Calculated properties

wurtzite GaN, S_N–V_Ga center, charge -1, spin 1/2, about C1 symmetry, nucleus: Ga with 4 N at 1.93 to 1.95 Å, 1.93 Å from the atom with the most spin by r2SCAN on HSE06 geometries -> quadrupole coupling eQVzz/h of ⁶⁹Ga 11.4 MHz, net spin on the atom (in its Voronoi cell) -0.007 electrons
monoclinic Ga2O3, Be_Ga–Li_Ga center, charge -2, spin 1/2, on the Ga site with 4 O at a mean 1.84 Å and the Ga site with 6 O at a mean 2.00 Å, about C1 symmetry, nucleus: Ga with 4 O at 1.81 to 1.86 Å, 3.37 Å from the atom with the most spin by DD-PBE0 on HSE06 geometries -> quadrupole coupling eQVzz/h of ⁶⁹Ga -20.1 MHz, net spin on the atom (in its Voronoi cell) -0.001 electrons